According to RPBE-D3(0) on r2SCAN+rVV10 geometries, a free-standing h-BN monolayer with one B vacancy and one Se atom on its surface (remark: barely checked against measurements) has a binding energy at the most stable site (relative to the free atom, positive if bound) of 5.43 eV and an energy relative to an adatom on the pristine sheet (at its deepest site) of -5.03 eV.

At the RPBE on rescaled r2SCAN geometries level, a pair of O atoms occupying interstitial sites in cobalt (space group Fm-3m) (supercell of 108 lattice sites, O–O distance 4.30 Å, no shared host neighbours, 6 Co neighbours per O, spins parallel) (remark: not checked against measurements) shows a pair binding energy (positive when binding is favorable) of -0.020 eV.

At the PBEsol on rescaled r2SCAN geometries level, the B-O pair (interstitial B and interstitial O) in Cu (space group Fm-3m) (108-site supercell, 1.35 Å apart, sharing 3 host neighbours, B beside 6 Cu, O beside 4 Cu) (remark: not checked against measurements; the lone B has another site of nearly the same energy) shows a pair binding energy (positive when binding is favorable) of 0.247 eV.

According to HSE06+rVV10 on r2SCAN+rVV10 geometries, one Na atom on a free-standing 1H-MoTe2 monolayer with a top-bottom Te vacancy pair at the closest possible separation (remark: the same calculation in r2SCAN+rVV10 missed its lab check) has a binding energy at the most stable site, relative to the free atom (positive = bound) of 2.24 eV, a transition-state energy relative to the isolated atom, for passage through the sheet of -0.95 eV, an energy at the global minimum site vs. adatom on the pristine sheet of -1.07 eV and a transition-state energy for passing through the sheet, relative to an adatom on the pristine sheet of 0.22 eV.

According to r2SCAN meta-GGA, the Si-H pair (Si on Al's site and interstitial H) in Al (space group Fm-3m) (108-site supercell, 4.36 Å apart, sharing 1 host neighbour, H beside 4 Al) (remark: not checked against measurements) has a pair binding energy (positive when binding is favorable) of 0.009 eV.

At the HSE06+rVV10 on r2SCAN+rVV10 geometries level, Ni single atom on defective free-standing 1H-WSe2 monolayer with a four-atom vacancy (1 W + 3 neighbouring Se) cut from the upper side (remark: the same calculation in r2SCAN+rVV10 missed its lab check) shows a binding energy at the most stable site, relative to the free atom (positive = bound) of 4.02 eV and an energy at the global minimum site vs. adatom on the pristine sheet of -2.24 eV.

According to r2SCAN+rVV10, a single Ti atom on free-standing graphene with a divacancy, 4 rim atoms replaced by N and O in turn (remark: this method missed its lab check) has a binding energy at the most stable site, relative to the free atom (positive = bound) of 5.13 eV, a transition-state energy relative to the isolated atom, for passage through the sheet of -4.68 eV, a most favorable site energy measured from bulk titanium of -0.25 eV, an energy relative to bulk Ti at the transition state for passing through of 0.19 eV, an energy at the global minimum site vs. adatom on the pristine sheet of -3.63 eV and a transition-state energy for passing through the sheet, relative to an adatom on the pristine sheet of -3.18 eV.

At the r2SCAN+rVV10 level, one H atom on free-standing monolayer h-BN with a divacancy (remark: barely checked against measurements) shows a binding energy at the most stable site (relative to the free atom, positive if bound) of 5.04 eV, an energy relative to ½ H2 (at its deepest site) of -2.71 eV and an energy relative to an adatom on the pristine sheet (at its deepest site) of -4.97 eV.

At the rev-vdW-DF2 on r2SCAN+rVV10 geometries level, one Na atom on free-standing pristine graphene, at 6% biaxial tension (remark: the same calculation in r2SCAN+rVV10 missed its lab check) shows a binding energy at the most stable site, relative to the free atom (positive = bound) of 1.26 eV and a transition-state energy relative to the isolated atom, for passage through the sheet of 9.56 eV.

At the r2SCAN+rVV10 level, one Cu atom on free-standing monolayer GaSe with one Se vacancy in the upper face (remark: this method missed its lab check) shows a binding energy at the most stable site, relative to the free atom (positive = bound) of 3.41 eV, a transition-state energy relative to the isolated atom, for passage through the sheet of -1.80 eV, a most favorable site energy measured from bulk copper of 0.73 eV, an energy relative to bulk Cu at the transition state for passing through of 2.33 eV, an energy at the global minimum site vs. adatom on the pristine sheet of -2.31 eV and a transition-state energy for passing through the sheet, relative to an adatom on the pristine sheet of -0.71 eV.

At the r2SCAN+rVV10 level, one Cl atom on free-standing graphene with a six-atom hole (one ring) whose 6 rim atoms each carry one H (remark: barely checked against measurements) shows a binding energy at the most stable site (relative to the free atom, positive if bound) of 1.66 eV and an energy relative to ½ Cl2 (at its deepest site) of -0.37 eV.

According to r2SCAN meta-GGA, the substitutional-interstitial Ti-C pair (Ti on the Ir site) in iridium (space group Fm-3m) (supercell size: 108 sites) (remark: not checked against measurements; the interaction reaches far, so further shells and periodic images may matter) has an E_b of the most stable configuration found (E_b > 0 for attraction) of 0.311 eV.